{"formula": "W(110) (clean surface)", "case": "reaction Al(iBu)3 → Al(iBu)2* + iBu* (Al(iBu)3 = triisobutylaluminium) at a full inhibitor layer of (dimethylamino)trimethylsilane (bound by SiMe3(NMe2) → SiC5H14N* + ½ H2; 2.0 per nm²), 1.48 nm² cell", "xc": "optB88-vdW//r2SCAN+rVV10", "remark": "not checked against measurements; from a constrained structure, not a true saddle; the inhibitors move aside, over an unknown barrier", "apparent barrier (transition state vs. separated reactants) [eV]": 0.82, "activation energy from the adsorbed state [eV]": 1.87, "change in transition-state energy due to the inhibitor (inhibited − uninhibited, most favorable site on each) [eV]": 3.38}
{"formula": "Ru(10-10) (clean surface)", "case": "reaction HfCl4 → HfCl4* (between the inhibitors) at a full inhibitor layer of (dimethylamino)trimethylsilane (bound by SiMe3(NMe2) → SiC5H14N* + ½ H2; 2.2 per nm²), 0.92 nm² cell, gas at 10 Pa", "xc": "transition-state theory on optB88-vdW//r2SCAN+rVV10", "remark": "not checked against measurements; from a constrained structure, not a true saddle; its electronic state is in doubt; r2SCAN+rVV10's magnetism here may be an artefact; the top may be a constrained point on the way into the layer; with estimated vibrations", "Arrhenius activation energy E_a with the adsorbed state as initial state, T = 250 °C [eV]": 0.48, "lg(k/s⁻¹) for the reaction starting from the adsorbed state, 250 °C": 8.8, "decadic logarithm of the reverse reaction rate constant, k in s⁻¹, at 250 °C": -3.2, "lg of the reactive collision probability at the surface at 250 °C": -0.8}
{"formula": "bare TiN(100)", "case": "reaction Mo(CO)6 → Mo(CO)5* + CO* at a full inhibitor layer of trimethoxy(propyl)silane (bound by Si(nPr)(OMe)3 → SiC5H13O2* + CH3O*; 1.7 per nm²), 1.78 nm² cell, gas at 10 Pa", "xc": "transition-state theory on rev-vdW-DF2//r2SCAN+rVV10", "remark": "not checked against measurements; an unconfirmed saddle; the product can fall back, so it assumes a further step that takes 1 s; with estimated vibrations", "log10(r_net / s⁻¹) per site at 150 °C, competing reactions neglected": -13.9, "log10(r_net / s⁻¹) per site at 250 °C, competing reactions neglected": -14.3, "log10(r_net / s⁻¹) per site at 350 °C, competing reactions neglected": -14.5}
{"formula": "non-crystalline HfO2 with 6.7 surface OH groups per square nanometer", "case": "HfCl4 adsorbed on a full inhibitor layer of aniline (bound by aniline + OH* → C6H6N* + H2O; 4.2 per nm²), less one molecule per cell,, 1.19 nm² cell", "xc": "transition-state theory on HSE06-D3(BJ)//r2SCAN+rVV10", "remark": "not checked against measurements; it binds more strongly between the inhibitors; one patch of a glass that a learned potential made; rates may be too high at low temperature; with estimated vibrations", "E_a(molecular desorption, 250 °C) in the Arrhenius rate law [eV]": 0.96, "log10 of the first-order rate constant for molecular desorption in s⁻¹ at 150 °C": 6.8, "log10 of the first-order rate constant for molecular desorption in s⁻¹ at 250 °C": 9.0, "log10 of the first-order rate constant for molecular desorption in s⁻¹ at 350 °C": 10.4}
{"formula": "methylated amorphous SiO2 (a model of SiOCH), with 2.8 Si-CH3 and 1.4 OH per nm²", "case": "reaction O-H* + TiI4 → O-TiI3* + HI at a full inhibitor layer of (dimethylamino)trimethylsilane (bound by SiMe3(NMe2) + H* → SiC3H9* + C2H7N; 0.7 per nm²), 1.45 nm² cell, gas at 10 Pa", "xc": "transition-state theory on r2SCAN+rVV10", "remark": "not checked against measurements; one patch of a glass that a learned potential made; the slab may have a lower form; with estimated vibrations", "400 °C desorption rate constant of the gaseous product, as log10(k/s⁻¹)": 12.2, "lg of the reactive collision probability at the surface at 400 °C": -7.8}
{"formula": "bare Cu(111)", "case": "tricarbonyl(trimethylenemethane)ruthenium adsorbed on a full inhibitor layer of 1-hexene (bound by BuCHCH2 → C6H11* + ½ H2; 2.7 per nm²), less one molecule per cell,, 1.48 nm² cell", "xc": "rev-vdW-DF2//r2SCAN+rVV10", "remark": "not checked against measurements; the inhibitors move aside, over an unknown barrier", "molecular adsorption energy (negative if bound) [eV]": -0.45}